With AM05, we obtain for Y2PdMn3Sn4 (space group P-4m2) a magnetic moment per atom of 1.1 μB/atom.